Computed values

a free-standing (001) film of 4 cation layers cut from polar orthorhombic (Pca21) Hf0.5Zr0.5O2, polar axis c, Hf and Zr in alternate planes, 1×2 cell, with 1 × (O²⁻ added on the positive face and O²⁻ taken off on the negative face) per 53 Å² cell | r2SCAN+rVV10 (remark: not checked against measurements; it may have no barrier to the lower form; only metastable) | ΔE above the lowest-energy configuration found for the same film: 150 meV per cation | ΔE_vac (P+ surface minus P− surface): -0.27 eV
GeO2(110) (rutile, initially clean) + 3.7 HF(ads) per nm², removal of one surface atom as H2O(g), A = 1.07 nm² per surface cell | rev-vdW-DF2//r2SCAN+rVV10 (remark: not checked against measurements; an upper bound; sensitive to the slab's thickness) | lowest removal energy found among the sites, with any ligands supplied by the surface: 3.07 eV